Computed values

According to r2SCAN+rVV10, with faces that a learned potential relaxed and DFT didn't, wurtzite InSb has an energy of formation of a 5 nm nanocrystal based on surface slabs optimised with an ML potential instead of DFT of -0.029 eV/atom.
According to r2SCAN, with faces that a learned potential relaxed and DFT didn't, AlFe₂B₂ MAB phase has an energy of formation of a 5 nm nanocrystal based on surface slabs optimised with an ML potential instead of DFT of -0.142 eV/atom.
According to r2SCAN+rVV10, with faces that a learned potential relaxed and DFT didn't, AgCuZnSnO4 in I-4 (face: (0 0 1)) has an energy of formation of a 5 nm nanocrystal based on surface slabs optimised with an ML potential instead of DFT of -0.954 eV/atom.
At the r2SCAN+U, with faces that a learned potential relaxed and DFT didn't level, monoclinic CrSb₂O₆ in #15 shows an energy of formation of a 5 nm nanocrystal based on surface slabs optimised with an ML potential instead of DFT of -1.722 eV/atom.
According to PBEsol, with faces that a learned potential relaxed and DFT didn't, L12 TiCo3 in Pm-3m has an energy of formation of a 5 nm nanocrystal based on surface slabs optimised with an ML potential instead of DFT of -0.050 eV/atom.
At the r2SCAN+rVV10, with faces that a learned potential relaxed and DFT didn't level, cubic Rb₂TeSe₃ in #198 shows an energy of formation of a 5 nm nanocrystal based on surface slabs optimised with an ML potential instead of DFT of -0.746 eV/atom.
According to r2SCAN+rVV10, with faces that a learned potential relaxed and DFT didn't, trigonal cesium barium gold antimonide (CsBaAu₂Sb₂) in #164 has an energy of formation of a 5 nm nanocrystal based on surface slabs optimised with an ML potential instead of DFT of -0.608 eV/atom.
According to r2SCAN+rVV10, with faces that a learned potential relaxed and DFT didn't, monoclinic cesium manganese selenide (CsMnSe₂) in #15 has an energy of formation of a 5 nm nanocrystal based on surface slabs optimised with an ML potential instead of DFT of -1.004 eV/atom.
At the r2SCAN+rVV10, with faces that a learned potential relaxed and DFT didn't level, cubic Ga₄SbAs₃ in #215 (face: (1 0 0)) shows an energy of formation of a 5 nm nanocrystal based on surface slabs optimised with an ML potential instead of DFT of -0.197 eV/atom.
According to r2SCAN+rVV10, with faces that a learned potential relaxed and DFT didn't, orthorhombic Ta₁₀Te₅Se₁₃ in #36 has an energy of formation of a 5 nm nanocrystal based on surface slabs optimised with an ML potential instead of DFT of -0.614 eV/atom.
According to r2SCAN, with faces that a learned potential relaxed and DFT didn't, ScMgHfGaB5 in P-3m1 has an energy of formation of a 5 nm nanocrystal based on surface slabs optimised with an ML potential instead of DFT of -0.514 eV/atom.
According to r2SCAN, with faces that a learned potential relaxed and DFT didn't, tetragonal manganese aluminum silicide (Mn₃Al₄Si₃) in #129 has an energy of formation of a 5 nm nanocrystal based on surface slabs optimised with an ML potential instead of DFT of -0.064 eV/atom.
At the PBEsol, with faces that a learned potential relaxed and DFT didn't level, cubic WRu₂Zn intermetallic in #225 (face: (1 0 0)) shows an energy of formation of a 5 nm nanocrystal based on surface slabs optimised with an ML potential instead of DFT of 0.247 eV/atom.
At the PBEsol, with faces that a learned potential relaxed and DFT didn't level, tetragonal Ga₂BaSi₄Te₁₂ in #97 shows an energy of formation of a 5 nm nanocrystal based on surface slabs optimised with an ML potential instead of DFT of -0.175 eV/atom.
According to r2SCAN+rVV10, with faces that a learned potential relaxed and DFT didn't, cubic zinc aluminum tin arsenide (Zn₃Al₂Sn₃As₈) in #217 has an energy of formation of a 5 nm nanocrystal based on surface slabs optimised with an ML potential instead of DFT of -0.142 eV/atom.
At the r2SCAN, with faces that a learned potential relaxed and DFT didn't level, orthorhombic lithium tantalum oxide (LiTaO₃) in #52 shows an energy of formation of a 5 nm nanocrystal based on surface slabs optimised with an ML potential instead of DFT of -2.824 eV/atom.
At the r2SCAN+rVV10, with faces that a learned potential relaxed and DFT didn't level, orthorhombic sodium zinc gallium selenide (NaZn₃GaSe₅) in #19 shows an energy of formation of a 5 nm nanocrystal based on surface slabs optimised with an ML potential instead of DFT of -0.771 eV/atom.
According to r2SCAN+rVV10, with faces that a learned potential relaxed and DFT didn't, monoclinic MgSi₃₀As₃₄ in #12 has an energy of formation of a 5 nm nanocrystal based on surface slabs optimised with an ML potential instead of DFT of 0.014 eV/atom.
At the r2SCAN, with faces that a learned potential relaxed and DFT didn't level, cubic calcium tin oxide (Ca₆Sn₂O) in #225 (face: (1 0 0)) shows an energy of formation of a 5 nm nanocrystal based on surface slabs optimised with an ML potential instead of DFT of -1.057 eV/atom.
According to r2SCAN, with faces that a learned potential relaxed and DFT didn't, tetragonal potassium cobalt germanide (KCo₂Ge₂) in #139 has an energy of formation of a 5 nm nanocrystal based on surface slabs optimised with an ML potential instead of DFT of 0.151 eV/atom.
At the r2SCAN+rVV10, with faces that a learned potential relaxed and DFT didn't level, hexagonal Ta₃SbSe₆ in #182 shows an energy of formation of a 5 nm nanocrystal based on surface slabs optimised with an ML potential instead of DFT of -0.642 eV/atom.
At the r2SCAN, with faces that a learned potential relaxed and DFT didn't level, cubic scandium aluminum selenide (Sc₁₂AlSe₁₆) in #217 (face: (1 0 0)) shows an energy of formation of a 5 nm nanocrystal based on surface slabs optimised with an ML potential instead of DFT of -1.733 eV/atom.
According to PBEsol, with faces that a learned potential relaxed and DFT didn't, hexagonal rubidium scandium oxide (RbSc₁₅O₄) in #187 has an energy of formation of a 5 nm nanocrystal based on surface slabs optimised with an ML potential instead of DFT of -1.049 eV/atom.
At the r2SCAN, with faces that a learned potential relaxed and DFT didn't level, Nd5GaGe2O13 in P21/m shows an energy of formation of a 5 nm nanocrystal based on surface slabs optimised with an ML potential instead of DFT of -2.878 eV/atom.
According to r2SCAN, with faces that a learned potential relaxed and DFT didn't, Ni5Fe4S4 in I4/m has an energy of formation of a 5 nm nanocrystal based on surface slabs optimised with an ML potential instead of DFT of -0.146 eV/atom.
At the r2SCAN, with faces that a learned potential relaxed and DFT didn't level, cubic Bi₃O₄Cl in #197 shows an energy of formation of a 5 nm nanocrystal based on surface slabs optimised with an ML potential instead of DFT of -1.234 eV/atom.
According to r2SCAN, with faces that a learned potential relaxed and DFT didn't, triclinic MgAs₂O₅ in #2 has an energy of formation of a 5 nm nanocrystal based on surface slabs optimised with an ML potential instead of DFT of -1.725 eV/atom.
According to r2SCAN+rVV10, with faces that a learned potential relaxed and DFT didn't, cubic SnGaIn₃Se₃S in #205 has an energy of formation of a 5 nm nanocrystal based on surface slabs optimised with an ML potential instead of DFT of -0.458 eV/atom.
According to r2SCANh, with faces that a learned potential relaxed and DFT didn't, SnTa2O6 in C2/c has an energy of formation of a 5 nm nanocrystal based on surface slabs optimised with an ML potential instead of DFT of -2.645 eV/atom.
At the r2SCAN, with faces that a learned potential relaxed and DFT didn't level, CsCo20As6 in P-3m1 shows an energy of formation of a 5 nm nanocrystal based on surface slabs optimised with an ML potential instead of DFT of 0.113 eV/atom.
At the r2SCAN, with faces that a learned potential relaxed and DFT didn't level, tetragonal La₈In intermetallic in #139 (face: (0 0 1)) shows an energy of formation of a 5 nm nanocrystal based on surface slabs optimised with an ML potential instead of DFT of 0.132 eV/atom.
At the r2SCAN, with faces that a learned potential relaxed and DFT didn't level, c-Zr₃N₄ shows an energy of formation of a 5 nm nanocrystal based on surface slabs optimised with an ML potential instead of DFT of -1.532 eV/atom.